Task: estimate the TASK result for an O vacancy with added 2 F near the interface of SiO2 on Si0.75Ge0.25(001) strained to Si (0.4 Å into the amorphous SiO2 from interface 1) (remark: one site in one model; shallow levels aren't counted).
Answer: stable charge state for E<sub>F</sub> from E<sub>V</sub> to E<sub>C</sub> in Si<sub>0.75</sub>Ge<sub>0.25</sub> 0.00 e